With DFT-r2SCAN, we obtain for the Ca-Ag-Al compound CaAg₅Al₇ in Imm2, No. 44 an absorptive part of the interband relative permittivity at 3 eV of 16 and an absorptive part of the interband relative permittivity at 5 eV of 3.6. With r2SCAN+rVV10, we obtain for thallium strontium zinc bromide (TlSrZnBr₅) in C2/c, No. 15 a V/N of 35.0 Å³ per atom. Calculations on KC₆HO₄Cl₂·2H₂O in P2₁/c, No. 14 with r2SCAN+rVV10 yield a CBM effective mass of 2.60 m0. With r2SCAN+rVV10, we obtain for yttrium iridium telluride (Y₂IrTe) in R3m, No. 160 a volume-normalized absorption cross section of a small nanosphere in water (400–700 nm) of 11 μm²/μm³ and a volume-normalized absorption cross section of a small nanosphere in water (700–1350 nm) of 5.1 μm²/μm³.